DFT results

With r2SCAN meta-GGA, we obtain for MoBO3 (R-3c) (temperature: 300) (remark: without scattering by spins) a lattice thermal conductivity in its best direction at 300 K by the Boltzmann equation in r2SCAN of 34.18 W/(m K), a mean lattice thermal conductivity with one isotope of each element at 300 K by the Boltzmann equation in r2SCAN of 35.42 W/(m K), a lattice thermal conductivity along a at 300 K by the Boltzmann equation in r2SCAN of 34.18 W/(m K), a lattice thermal conductivity along b at 300 K by the Boltzmann equation in r2SCAN of 34.18 W/(m K) and a lattice thermal conductivity along c at 300 K by the Boltzmann equation in r2SCAN of 30.62 W/(m K).
With r2SCAN+rVV10, we obtain for In3GaSb4 (I-42m) a lattice thermal conductivity in its best direction at 300 K by the Boltzmann equation in r2SCAN of 11.94 W/(m K).
Calculations on Ca2 Mg1 Si1 Te1 (P4/nmm) (temperature: 300) with r2SCAN meta-GGA yield a lattice thermal conductivity in its best direction at 300 K by the Boltzmann equation in r2SCAN of 4.42 W/(m K), a mean lattice thermal conductivity with one isotope of each element at 300 K by the Boltzmann equation in r2SCAN of 3.69 W/(m K), a share of the heat-carrying phonons' scattering that is by four-phonon collisions at 300 K by the Boltzmann equation in r2SCAN of 9.5 %, a free path beyond which half of the heat is carried at 300 K by the Boltzmann equation in r2SCAN of 18.5 nm, a lattice thermal conductivity along a at 300 K by the Boltzmann equation in r2SCAN of 4.42 W/(m K) and a lattice thermal conductivity along b at 300 K by the Boltzmann equation in r2SCAN of 4.42 W/(m K).
With r2SCAN meta-GGA, we obtain for Ag2PdO3 (R3c) (temperature: 300) a lattice thermal conductivity in its best direction at 300 K by the Boltzmann equation in r2SCAN of 2.80 W/(m K), a mean lattice thermal conductivity with one isotope of each element at 300 K by the Boltzmann equation in r2SCAN of 2.73 W/(m K), a share of the heat-carrying phonons' scattering that is by four-phonon collisions at 300 K by the Boltzmann equation in r2SCAN of 16.1 %, a free path beyond which half of the heat is carried at 300 K by the Boltzmann equation in r2SCAN of 9.0 nm, a lattice thermal conductivity along a at 300 K by the Boltzmann equation in r2SCAN of 2.62 W/(m K) and a lattice thermal conductivity along b at 300 K by the Boltzmann equation in r2SCAN of 2.62 W/(m K).